Computed values

Crystal & Symmetry & Functional & Result \\
\hline
ZrMo3N6 & P63/mcm & r²SCAN & shear modulus of elasticity 121 GPa; E 307 GPa \\
Co$_{8}$Fe & No. 162 & r²SCAN & formation energy from the elements 0.00 eV atom⁻¹ \\